Simulation summary

Q: What does DFT-HSE06 give for tetragonal Cu4 O1 S3 (I-42m, #121) (at a pressure of 2.5 GPa)?
A: The density of states N(E) averaged over approximately E_F ± 0.2 eV is 0.325 states/eV per atom.

Q: What does DFT-r2SCAN give for tetragonal Cu1 Ni1 V2 (P4/mmm, #123)?
A: The density of states N(E) averaged over approximately E_F ± 0.2 eV is 0.903 states/eV per atom, the mean Fermi velocity ⟨v_F⟩ is 3.471 10⁵ m/s, the polarization-averaged intraband plasma energy is 5.555 eV, the Drude plasma frequency for light polarized in the basal plane is 6.045 eV, the ω_p ∥ c is 4.416 eV and the ρ × λ (directional average) is 7.260 10⁻¹⁶ Ω m².

Task: estimate the DFT (LDA) result for tetragonal Nb8 Pd1 (I4/mmm, #139).
Answer: density of states N(E) averaged over approximately E_F ± 0.2 eV 0.909 states/eV per atom

Q: What does DFT-PBEsol give for orthorhombic Pt1 Ti1 Zr2 (Ama2, #40) (in the TiNb2Pt lattice)?
A: The density of states N(E) averaged over approximately E_F ± 0.2 eV is 1.014 states/eV per atom.

Task: estimate the DFT-HSE06 result for Ti2V3Fe (R-3m).
Answer: density of states N(E) averaged over approximately E_F ± 0.2 eV 0.452 states/eV per atom

Q: What does r2SCAN+rVV10 give for orthorhombic Nb1 Si1 Ta2 (Ama2, #40) ((010) biaxial strain, ε_∥ = +1%, ε_⊥ = 0)?
A: The density of states N(E) averaged over approximately E_F ± 0.2 eV is 1.031 states/eV per atom, the total energy per atom referenced to zero strain is 4.447 meV/atom and the avg. in-plane stress (+ = tension) is 4.319 GPa.

Task: estimate the DFT-HSE06 result for rhombohedral Al3 Ni1 W2 (R-3m, #166) (-4.5% strain along the [0001] axis, no transverse cell relaxation).
Answer: density of states N(E) averaged over approximately E_F ± 0.2 eV 0.274 states/eV per atom, total energy per atom referenced to zero strain 46.51 meV/atom and stress along the uniaxial loading direction (positive for tension) -25.80 GPa

Task: estimate the vdW-DF3-opt2 result for hexagonal Hf1 Si1 (P63/mmc, #194).
Answer: density of states N(E) averaged over approximately E_F ± 0.2 eV 0.172 states/eV per atom

Q: What does DFT-HSE06 give for orthorhombic Sn1 Ta1 V2 (Cmcm, #63) (-1.5% equibiaxial strain in (001))?
A: The density of states N(E) averaged over approximately E_F ± 0.2 eV is 0.548 states/eV per atom, the total energy per atom referenced to zero strain is 7.325 meV/atom and the avg. in-plane stress (+ = tension) is -3.950 GPa.

Task: estimate the MS-B86bl result for trigonal C2 Ga2 Hf3 Zr1 (P3m1, #156).
Answer: density of states N(E) averaged over approximately E_F ± 0.2 eV 0.298 states/eV per atom

Task: estimate the LDA (VWN) result for trigonal C2 Nb1 Ta2 W1 (P3m1, #156).
Answer: density of states N(E) averaged over approximately E_F ± 0.2 eV 0.329 states/eV per atom

Task: estimate the r2SCAN+D3(BJ) result for 1T-NbTe2 (uniaxial strain ∥ [1-100]: -0.5%).
Answer: density of states N(E) averaged over approximately E_F ± 0.2 eV 0.627 states/eV per atom, mean Fermi velocity ⟨v_F⟩ 4.577 10⁵ m/s, total energy per atom referenced to zero strain 0.194 meV/atom and stress along the uniaxial loading direction (positive for tension) -0.474 GPa

Q: What does DFT-HSE06 give for orthorhombic As2 Mo1 Ta1 (Imm2, #44) (-2% equibiaxial strain in (100))?
A: The density of states N(E) averaged over approximately E_F ± 0.2 eV is 0.263 states/eV per atom and the mean Fermi velocity ⟨v_F⟩ is 6.075 10⁵ m/s.

Q: What does HISS give for Ti2PtIn (P4/mmm)?
A: The density of states N(E) averaged over approximately E_F ± 0.2 eV is 0.842 states/eV per atom and the mean Fermi velocity ⟨v_F⟩ is 3.865 10⁵ m/s.

Task: estimate the rev-vdW-DF2 result for tetragonal Al1 Mo1 W1 (I4mm, #107).
Answer: density of states N(E) averaged over approximately E_F ± 0.2 eV 0.773 states/eV per atom and mean Fermi velocity ⟨v_F⟩ 3.518 10⁵ m/s

Task: estimate the DFT-HSE06 result for Ni2GaAl (P63/mmc).
Answer: density of states N(E) averaged over approximately E_F ± 0.2 eV 0.320 states/eV per atom

Task: estimate the DFT-HSE06 result for orthorhombic In2 Mg1 (Cmmm, #65).
Answer: density of states N(E) averaged over approximately E_F ± 0.2 eV 0.363 states/eV per atom

Task: estimate the DFT (LDA) result for tetragonal Co2 Ge2 Zr1 (I4/mmm, #139) (+1.6% equibiaxial strain in (110)).
Answer: density of states N(E) averaged over approximately E_F ± 0.2 eV 0.608 states/eV per atom, total energy per atom referenced to zero strain 7.963 meV/atom and avg. in-plane stress (+ = tension) 5.647 GPa

Task: estimate the rVV10 result for trigonal Hf1 S2 Sn1 Te2 (P-3m1, #164).
Answer: density of states N(E) averaged over approximately E_F ± 0.2 eV 0.214 states/eV per atom, G_Hill 18.11 GPa, Young's modulus (Voigt–Reuss–Hill average) 46.05 GPa, single-crystal elastic constant C11 80.42 GPa, single-crystal elastic constant C12 25.24 GPa and single-crystal elastic constant C13 17.64 GPa

Q: What does HISS give for Hf3CN2 (P-62m)?
A: The density of states N(E) averaged over approximately E_F ± 0.2 eV is 0.471 states/eV per atom.

Task: estimate the DFT-r2SCAN result for tetragonal As1 Nb1 Ti1 (P4/nmm, #129).
Answer: density of states N(E) averaged over approximately E_F ± 0.2 eV 0.631 states/eV per atom, polarization-averaged intraband plasma energy 3.965 eV, Drude plasma frequency for light polarized in the basal plane 4.372 eV, ω_p ∥ c 2.988 eV, ρ × λ (directional average) 14.13 10⁻¹⁶ Ω m² and ρλ figure of merit for basal-plane transport 12.54 10⁻¹⁶ Ω m²

Q: What does DFT-r2SCAN give for orthorhombic Al2 Rh1 Ru2 Ti1 (Cmmm, #65)?
A: The density of states N(E) averaged over approximately E_F ± 0.2 eV is 0.339 states/eV per atom, the polarization-averaged intraband plasma energy is 4.682 eV and the ρ × λ (directional average) is 14.51 10⁻¹⁶ Ω m².

Task: estimate the AM05 result for CdGa3 (P4/mmm).
Answer: density of states N(E) averaged over approximately E_F ± 0.2 eV 0.373 states/eV per atom and mean Fermi velocity ⟨v_F⟩ 13.28 10⁵ m/s

Q: What does DFT (LDA) give for CaCuO2 (P4/mmm) (-0.75% uniaxial strain along [110])?
A: The density of states N(E) averaged over approximately E_F ± 0.2 eV is 0.171 states/eV per atom, the mean Fermi velocity ⟨v_F⟩ is 6.794 10⁵ m/s, the total energy per atom referenced to zero strain is 0.716 meV/atom and the stress along the uniaxial loading direction (positive for tension) is -2.573 GPa.